DFT results

* Ag2 Mg1 S4 Sn1 (#111): r2SCAN cell volume per atom 24 Å³/atom
* Au3 Cu3 In2 Pd3 Sn1 (#2): PBEsol cell volume per atom 16 Å³/atom
* Cd1 In6 O12 Sr3 Te1 (#160): HSE06 theoretical VBM–CBM gap 2.0 eV
* RbAuF6 (R-3): r2SCAN+D3(BJ)-ATM enthalpy of formation -1.7 eV per atom